{"compound": "lone Zn ad-atom on Ni(111)", "method": "r2SCAN+rVV10", "remark": "this method missed its lab check on metal adatoms", "atomic adsorption energy with respect to the isolated atom (negative means binding) [eV]": -1.862}
{"compound": "ZrO2 (amorphous)", "system": "one N2 molecule", "method": "r2SCAN+rVV10", "remark": "not checked against measurements; a learned potential made the glass; for the intact gas, which may also react with the glass", "solution energy at the most stable site (relative to the free gas, negative if bound, median of 5 cells) [eV]": 1.07, "incorporation energy with zero-point correction at the most stable site (from the free gas, negative if exothermic, median over 5 cells) [eV]": 1.15}
{"compound": "a-Al2O3 (7.2 OH/nm²)", "system": "reaction OH* + FC6H4NH2 → C6H5FN* + H2O, at a gas pressure of 10 Pa, in a 1.11 nm² simulation cell", "method": "transition-state theory on r2SCAN+rVV10", "remark": "this method missed its lab check on sticking probabilities; one patch of a glass that a learned potential made; the slab has a lower form", "Ea(from adsorbed state, 250 °C) in the Arrhenius rate law [eV]": 1.43, "lg(A/s⁻¹) for the forward reaction of the adsorbed reactant, T = 250 °C": 12.4, "log10(k/s⁻¹) from the adsorbed state at 250 °C": -1.4, "log10 of the reverse rate constant in s⁻¹ at 250 °C": 8.7, "lg of the reactive collision probability at the surface at 250 °C": -7.2}
{"compound": "a free-standing (111) film of 2 cation layers cut from polar orthorhombic (Pca21) Hf0.5Zr0.5O2", "system": "polar axis c, Hf and Zr in alternate planes, with 4 H2O taken up on each face per 45 Å² cell", "method": "r2SCAN+rVV10", "remark": "not checked against measurements", "interlayer relaxation between cation layers 1 and 2 relative to the bulk (numbered from the positive polar surface) [%]": 1.4}
{"compound": "bare Mo(110)", "system": "reaction Mo(CO)6 → Mo(CO)5* + CO* at a full inhibitor layer of methanesulfonic acid (bound by MeSO3H → CH3SO3* + ½ H2; 5.9 per nm²), 1.54 nm² cell", "method": "rev-vdW-DF2//r2SCAN+rVV10", "remark": "not checked against measurements; from a constrained structure, not a true saddle; the inhibitors move aside, over an unknown barrier", "apparent barrier (transition state vs. separated reactants) [eV]": 6.12, "activation barrier from the adsorbed state [eV]": 6.52, "transition-state energy difference between the inhibited and uninhibited surfaces (inhibited − uninhibited, each at its best site) [eV]": 10.75}
{"compound": "LaRe2Si2", "space_group": "Imma", "system": "structure optimized with r2SCAN, axes chosen so that c > b > a", "method": "r2SCAN + Boltzmann transport with a constant relaxation time", "remark": "this method missed its lab check on Hall coefficients for a constant mean free path; a component's sign depends on the scattering that is assumed; so anisotropic that a polycrystal's value can lie far from the mean", "295 K ordinary Hall coeff. (low field, B along a, − for electrons, + for holes) [×10⁻¹⁰ m³/C]": -3.35, "ordinary low-field Hall coefficient RH for B ∥ b at 295 K (negative for electrons) [×10⁻¹⁰ m³/C]": -3.92, "initial slope dρ_H/dB of the ordinary Hall resistivity at 295 K for B ∥ c (negative if electron-like) [×10⁻¹⁰ m³/C]": 1.93, "295 K ordinary Hall coeff. (low field, avg. over directions, − for electrons, + for holes) [×10⁻¹⁰ m³/C]": -1.78}
{"compound": "ruthenium cluster (n = 6) on a bare TaN(100) substrate in the distorted cubic phase", "system": "lowest-energy structure found, unreacted with the surface", "method": "PBEsol", "remark": "the same calculation in r2SCAN+rVV10 missed its lab check; a larger cell may hold a lower, longer shape; rests on an intact structure that is metastable against reacting with the surface; a soft, vacancy-free slab, unlike the real crystal", "cluster binding energy per atom vs. separated adatoms on the surface (positive = bound) [eV]": 0.75, "energy to remove one atom from the cluster as an isolated adatom [eV]": 0.94}
{"compound": "surface reaction SiH3SiH2_ads → SiH3_ads + SiH2_ads at the Co/Si-terminated (100) surface of CoSi", "method": "RPBE//rev-vdW-DF2", "remark": "not checked against measurements", "reaction energy for separately adsorbed reactants and products [eV]": 0.38}
{"compound": "gaseous SiH2(OEt)", "system": "name: ethoxodihydridosilicon", "method": "ωB97X-D3(BJ)", "Hirshfeld charge on Si [e]": 0.28, "minimum q_Hirshfeld among terminal H ligands of the central Si atom [e]": -0.08, "maximum partial charge (Hirshfeld) of any monatomic H ligand on the central Si [e]": -0.07, "net charge on the OC2H5 ligand from Hirshfeld population analysis [e]": -0.13, "unpaired spin population on silicon from Hirshfeld analysis": 0.76, "lowest Hirshfeld spin on a single terminal H at the Si centre": 0.06}
{"compound": "displacement of one H2O from [Pd(H2O)4]²⁺(aq) by C3H3N2⁻(aq) to form [Pd(C3H4N2)(OH)(H2O)2]⁺(aq)", "system": "ligand, in any protonation state: imidazole", "method": "ωB97M-V/SMD//B3LYP-D4 with 12 explicit outer waters", "remark": "this method missed its lab check; the method's mean absolute error on like measurements is 1.8 log units; a structure keeps a stray imaginary mode", "log10 of the association constant at 25 °C": 22.6, "ΔrG° at 25 °C [kJ mol⁻¹]": -128.8}
{"compound": "boron phosphide", "space_group": "F-43m", "system": "As substituting for P at the (111) coherent twin boundary, rotation-type twin, net charge 0, vs. the equivalent bulk site", "method": "HSE06 on r2SCAN geometries (VASP)", "remark": "not checked against measurements", "E_site at d = 1.0 Å from the fault center (cation-face side, hexagonal layer) [eV]": -0.045, "site energy at 1.6 Å from the fault center toward the anion face (cubic stacking) [eV]": -0.002}
{"compound": "amorphous SiO2 with 4.1 OH per nm²", "system": "MoOCl4 adsorbed on a full inhibitor layer of (dimethylamino)trimethylsilane (bound by SiMe3(NMe2) + H* → SiC3H9* + C2H7N; 2.8 per nm²), 1.45 nm² cell", "method": "r2SCAN+rVV10", "remark": "not checked against measurements; one patch of a glass that a learned potential made; the slab has a lower form", "molecular adsorption energy, E(surface + molecule) − E(surface) − E(molecule) [eV]": -0.50}